{"formula": "tetragonal AgZn2Zr3", "sg": "P4/mmm", "case": "+1.6% biaxial strain in the (001) plane, other dimensions held", "xc": "hybrid DFT (HSE06)", "near-Fermi-level density of states (DOS, window half-width ≈ 0.2 eV) [states/eV per atom]": 0.534, "strain-induced change in total energy [meV/atom]": 7.079, "mean biaxial stress (tension positive) [GPa]": 3.441}
{"formula": "monoclinic Ag2In2S3Se", "sg": "C2", "xc": "GW (G0W0 from PBE)", "computed E_gap [eV]": 1.0}